Within PBEsol, a (100)-cut slab of intermetallic La3Pd (about 7 Å thick, with samarium in place of the outermost lanthanum) is found to have a DOS within ~0.2 eV of E_F of 2.478 states/eV per atom, a spin polarization P close to the Fermi level of 54.92 % and a largest single-site spin moment (m_max) of 5.763 μB.
Within r2SCAN, Cr at the Au position (CrAu) in intermetallic Nb3Au2 in I4/mmm, tetragonal (1-in-10 replacement) is found to have an energy of substitution of 1.13 eV.
Within HSE06+D3(BJ), As substituting for S (site 2 of 5) in NbW2S5Te in Cm (20% As) is found to have a DOS within ~0.4 eV of E_F of 0.325 states/eV per atom.
Within r2SCAN+SOC, the (11-20) surface of Hf3RhS6 in R-3 (6.1 Å film) (remark: doubtful: it includes the strain energy of another functional's geometry) is found to have a surface energy of 0.71 J m-2.
Within BEEF-vdW, AuSbTe in C2/c, monoclinic is found to have a calculated maximum gap around the Fermi energy of 0.402 eV and a calculated E_gap (HOMO-LUMO) of 0.402 eV.
Nb6AlSi2C3 in Cmcm was studied in PBEsol (remark: doubtful: the average over energy may be far from the value at the Fermi level itself, and can even change the other way), where its DOS within ~0.4 eV of E_F equals 0.397 states/eV per atom.
A neutral O interstitial in Gd6BiO12 in R-3 (38-atom cell) was studied in PBEsol, where its DOS within ~0.4 eV of E_F equals 0.254 states/eV per atom, its spin polarization P close to the Fermi level equals 94.22 %, its total spin magnetic moment of the cell equals 82 μB and its largest single-site spin moment (m_max) equals 6.822 μB.
A neutral Te-on-Cd antisite defect (TeCd) in ordered Cd0.25Zn0.75S0.5Te0.5 in Pm, monoclinic (32-atom simulation cell, with respect to the elemental phases) was studied in PBEsol, where its energy of formation equals 2.27 eV.
Within HSE06, O at the F position (OF) in SrPdF6 (strontium palladium fluoride) in R-3, rhombohedral (1-in-24 replacement) (remark: doubtful) is found to have a calculated maximum gap around the Fermi energy of 3.389 eV.
Within PBEsol, Re at the In position (ReIn) in InSb (indium antimonide) in P3m1, trigonal (1-in-18 replacement) is found to have an energy of substitution of 3.44 eV.
A neutral Hf vacancy (VHf) in Hf2CSe MAX phase (32-atom simulation cell, with respect to the elemental phases) was studied in SevenNet-l3i5 (machine-learned potential), where its energy of formation equals 3.35 eV.
The (1 1 0) surface plane of Rh2ZnGe (rhodium zinc germanide) in Fm-3m, cubic (slab thickness = 10.6 Å) was studied in optB88-vdW, where its work function φ equals 5.07 eV.
Within HSE06, Br at the Fe position (BrFe) (site 2 of 2) in 6H-BaFeO3 in P63/mmc, hexagonal (1-in-6 replacement) (remark: doubtful: the cell isn't fully relaxed) is found to have a DOS within ~0.4 eV of E_F of 0.054 states/eV per atom, a spin polarization P close to the Fermi level of 100 %, a total spin magnetic moment of the cell of 21 μB and a largest single-site spin moment (m_max) of 4.034 μB.
Fe2BiSbO8 in Immm, orthorhombic was studied in r2SCAN (remark: not the ground state), where its avg. distance from Sb to its 6 NNs equals 1.998 Å.
Within rev-vdW-DF2, C54 TiSi2 in Fddd is found to have a DOS within ~0.4 eV of E_F of 0.373 states/eV per atom.
Within r2SCAN, the (1 1 0) surface plane of TiRu3P2 (titanium ruthenium phosphide) in Pmc21, orthorhombic (slab thickness = 9.8 Å) is found to have a DOS within ~0.2 eV of E_F of 0.533 states/eV per atom.
Fe substituting for Ni (4-fold site) in Ni2VS4 in Imma (1 in 8) was studied in r2SCAN (remark: doubtful), where its DOS within ~0.4 eV of E_F equals 0.493 states/eV per atom, its spin polarization P close to the Fermi level equals 19.07 %, its total spin magnetic moment of the cell equals 7.602 μB and its largest single-site spin moment (m_max) equals 2.051 μB.
Within HSE06, a neutral Po-on-Sr antisite defect (PoSr) in Sr2MgPoO6 in C2/m, monoclinic (calculated in a cell of 30 atoms) is found to have a calculated E_gap (HOMO-LUMO) of 1.490 eV.
Within MS1, Ba4SrSn3O12 (barium strontium tin oxide) in Im-3m, cubic is found to have a DOS within ~0.4 eV of E_F of 0.780 states/eV per atom.
Measurements on MgMoO4 (C2/m) find a formation enthalpy of -1401.2 kJ/mol (298 K). wolframite-type magnesium molybdate was studied in TM (remark: doubtful: it includes the strain energy of another functional's geometry), where its enthalpy of formation equals -2.34 eV atom⁻¹.
Within r2SCAN, a neutral Ti vacancy (VTi) (next to 4 Cu and 4 Ru) in intermetallic Ti3RuCu2 in P4/mmm, tetragonal (24-atom simulation cell, with respect to the elemental phases) is found to have an energy of formation of 2.52 eV.
A (100)-cut slab of intermetallic BaAuSn (≈10-Å-thick layer, indices in the ordered crystal's lattice basis) was studied in PBEsol, where its DOS within ~0.2 eV of E_F equals 0.455 states/eV per atom.
Within LDA, a neutral Ir-on-Ti antisite defect (IrTi) in intermetallic Ti2IrAl3 in P63/mmc, hexagonal (calculated in a cell of 36 atoms) is found to have a DOS within ~0.4 eV of E_F of 0.885 states/eV per atom, a total spin magnetic moment of the cell of 0.000 μB and a largest single-site spin moment (m_max) of 0.000 μB.
intermetallic TiNiCu2(1 0 1) in P4/nmm, tetragonal (slab thickness = 8.8 Å) was studied in LDA, where its calculated electronic band gap equals 0.00 eV.
Within HSE06, intermetallic GdAuSn in P63mc, hexagonal is found to have a calculated electronic band gap of 0.00 eV.
The (101) surface of La2NiAl4Ge2 in I4/mmm (16.6 Å film) was studied in PET-OMat-S (machine-learned potential), where its surface energy equals 1.01 J m-2.
Within r2SCAN, H at the O position (HO) (2-fold site) in wolframite-type zinc molybdate (1-in-16 replacement) is found to have a total spin magnetic moment of the cell of 1 μB.
intermetallic Ni3Ga2Al in P4/mmm, tetragonal was studied in HSE12, where its calculated electronic band gap equals 0.00 eV.
Within HSE06, Cu4Ge (copper germanide) in P4/nbm, tetragonal is found to have a volume of 13.8 Å3/atom.
Within r2SCAN, zeta′-Au5Sn (remark: doubtful: two programs disagree under PBEsol) is found to have a refractive index at 193 nm of 1.492.
Within SCAN+rVV10, As at the P position (AsP) (site 2 of 5) in SbP5 in Cm, monoclinic (1-in-30 replacement) (remark: doubtful: it includes the strain energy of another functional's geometry) is found to have an energy of substitution of -0.02 eV.
Within PET-OMAD-S (machine-learned potential), SrCuPtGe2 in I-4m2 is found to have a C11 of 147.6 GPa, a C12 of 28.12 GPa, a C13 of 65.09 GPa, a C33 of 129.2 GPa and a C44 of -0.04 GPa.